Calculations on tetrakis(dimethylamido)hafnium adsorbed on a full inhibitor layer of aniline (bound by aniline + OH* → C6H6N* + H2O; 4.5 per nm²), less one molecule per cell, on OH-terminated amorphous Al2O3 (7.2 OH nm⁻²) (1.11 nm² cell) with transition-state theory on r²SCAN+rVV10 (remark: not checked against measurements; one patch of a glass that a learned potential made; the slab has a lower form; with estimated vibrations) yield a kB T² d ln k_des/dT for molecular desorption at 250 °C of 0.64 eV, a log10(A_des / s⁻¹) for molecular desorption at 250 °C of 19.1, a log10 of the molecular desorption rate constant in s⁻¹ at 150 °C of 11.4 and a log10 of the molecular desorption rate constant in s⁻¹ at 250 °C of 12.9. Calculations on the Pt interstitial (Pt_i) in cubic yttrium(III) oxide (space group No. 206) with HSE06 (remark: a further charge may be stable; a lower state may be missing; this method missed its lab check) yield a most positive thermodynamically stable charge state of 4 e. With optB88-vdW//rev-vdW-DF2, we obtain for SiH adsorbed on Ir(211) (remark: the same calculation in rev-vdW-DF2 missed its lab check) a formation energy w.r.t. SiH4(g) + H2(g) of -2.65 eV. With ωB97M-V//ωB97X-D3(BJ), we obtain for dissociative ionization of gas-phase OsOCl3 by electron impact to give OsCl3⁺ + O + 2e⁻ (remark: not checked against measurements) a thermodynamic threshold energy at 0 K of 13.84 eV. Calculations on Be on a lattice site (Be_Si) in diamond cubic elemental silicon (space group No. 227) (net spin 1 μB at charge -1 and 0 μB at charge -2) with HSE06 (remark: such barriers missed their lab check, and real ones can be far lower) yield a ΔEb for electron capture, q = -1 (classical, from potential energy curves along the configuration coordinate) of 0.36 eV. Calculations on the Ta interstitial (Ta_i) in m-hafnium dioxide (charge -2, spin 1/2, about C1 symmetry, nucleus: Hf with 7 O at 2.03 to 2.28 Å, 4.32 Å from the atom with the most spin) with PBEsol on HSE06 geometries (remark: hardly checked against measurements for such a metal; this charge is never the stable one; the orbital term is left out, and may be large; the isotropic part lacks core polarization) yield a ¹⁷⁷Hf Fermi contact hyperfine interaction of 14.1 MHz and a dipolar ¹⁷⁷Hf hyperfine coupling constant T (A∥ = a_iso + 2T) of 0.47 MHz. Calculations on interstitial H in amorphous In-Ga-Zn-O with an In:Ga:Zn atomic ratio of 3:1:2 (168-atom sample no. 5, Fermi level at the conduction band minimum, against ½H2) with HSE06 (relaxed in HSE06) (remark: a learned potential made the glass; the activation energy is too high, to judge by measurements; the highest saddle's energy is only estimated) yield a ΔEf(min) + ΔEm(long-range) for charge state +1 of 0.13 eV. Calculations on an O atom (bonded to 2 In and 2 Zn; 3.58 Å from the defect) at an O vacancy holding two H (charge +2; as one H on metal and a hydroxyl; the missing O was bonded to 2 In and 2 Zn; nearest metals In at 2.0 Å, Zn at 2.1 Å, In at 2.7 Å, Zn at 3.3 Å and Zn at 3.4 Å) in amorphous In-Zn oxide (In:Zn = 2:1) with r²SCAN (remark: such values missed their lab check; a learned potential made the glass) yield a C_Q(¹⁷O) of 2.64 MHz and an electric-field-gradient (EFG) asymmetry η of 0.23. With r²SCAN, we obtain for an O atom (of a hydroxyl; neighbours In at 2.08 Å (which has 5 O), In at 2.13 Å (6 O); H at 0.991 Å; 0.99 Å from the defect) at interstitial H (charge -1; as a hydroxyl; nearest metals Ga at 2.4 Å, In at 2.6 Å, In at 2.6 Å, In at 2.6 Å and In at 2.9 Å) in amorphous oxide with a metal composition of In:Ga:Zn = 2:2:1 (remark: not checked against measurements; a learned potential made the glass; it may ionize in a larger cell; metals trap two of the electrons, and in HSE06 such forms are almost never as stable as charge +1; without the cell's charged background, about 0.2 eV higher per unit of positive charge; with the core hole its sign may differ) an initial-state oxygen 1s core-electron binding energy minus its mean value in the film without defects of -0.01 eV and an initial-state O 1s core-level binding energy shift relative to the same atom in the defect-free structure of 0.45 eV. With B3LYP-D4/C-PCM, we obtain for the second transition state in the aqueous cleavage of the Si-O bond of Si(OSiH3)3-OH (a cluster model of SiO2) by NH2OH (by its O) (3 further explicit waters, etchant at 1 mol/L, associative path; at this point: H transfer) a d(Si–O) for the bond to the leaving group of 1.809 Å and an imaginary frequency (absolute value) of 964 cm-1. With ωB97X-D3(BJ), we obtain for gaseous ZrF3Cl⁻ (doublet, anion of: chlorotrifluorozirconium) an energy of zero-point vibrations of 0.164 eV, a lowest harmonic vibrational wavenumber of 82 cm-1 and a highest ν_harm of 565 cm-1. Calculations on an In atom (bonded to 5 O; 3.51 Å from the defect) at interstitial H (charge +1; as a hydroxyl; nearest metals In at 2.4 Å, In at 2.8 Å, Zn at 2.8 Å, In at 2.8 Å and In at 2.9 Å) in amorphous oxide with a metal composition of In:Ga:Zn = 3:1:1 with HSE06 on r²SCAN geometries (remark: such values missed their lab check, which had only other elements; a learned potential made the glass) yield a ¹¹⁵In NMR quadrupolar coupling parameter C_Q of 260 MHz. With r²SCAN + spin-orbit coupling + Boltzmann transport with a constant mean free path, we obtain for Pd5CdP (space group P4/mmm) (r2SCAN structure) (remark: the same calculation in r2SCAN missed its lab check; the mean Hall coefficient's sign depends on the scattering that is assumed) an ordinary RH at 295 K (H ∥ a, low-field limit, negative if electron-like) of 3.62 ×10⁻¹⁰ m³/C, an ordinary weak-field Hall coefficient at 295 K with the field along the c axis (negative for electron-like carriers) of -0.441 ×10⁻¹⁰ m³/C and a directionally averaged low-field Hall coefficient R0 at T = 295 K of 2.26 ×10⁻¹⁰ m³/C. Calculations on the aqueous cleavage of the Si-Si bond of Si(OSiH3)3-SiH3 (a cluster model of silicon under its native oxide) by HF (3 further explicit waters, etchant at 1 mol/L, associative path) with ωB97M-V/SMD//B3LYP-D4 (remark: this method missed its lab check; the change with temperature is unreliable) yield a Δ‡G at 80 °C (greatest increase from the reactants or any preceding local minimum) of 110.8 kJ/mol and a log10 of the Eyring rate constant per bond (s⁻¹) at 80 °C and 1 M etchant of -3.5. Calculations on the gas-phase DEA pathway of SnH3(CF3) with SnH3⁻ as the ionic fragment and CF3 as the neutral fragment with PBE0-D3(BJ)//ωB97X-D3(BJ) (remark: not checked against measurements) yield a thermodynamic threshold energy at 0 K of 0.86 eV. Calculations on CH3NH2 on Si-terminated h-MoSi2(10-11) with r²SCAN+rVV10//rev-vdW-DF2 (remark: the same calculation in rev-vdW-DF2 missed its lab check) yield a chemisorption or physisorption energy (negative if bound) of -1.44 eV and a formation energy relative to CH4(g), NH3(g) and H2(g) of -0.29 eV.